First-principles data

[r²SCAN+rVV10] uncovered (110) face of molybdenum, gain peak (mostly the antisymmetric C-H stretch of CH3 bonded to C; the lower in wavenumber of 2 such) in the infrared difference spectrum (after less before, reacting groups only, field normal to the surface, 20 cm-1 line width) of the step Ru(dmbd)(CO)3 → Ru(dmbd)(CO)2* + CO* (dmbd = 2,3-dimethylbutadiene), 1.1 nm² supercell (remark: not checked against measurements; the product may have lower forms): infrared intensity gained (per cell, as that of one line of the same height) = 7.8 km/mol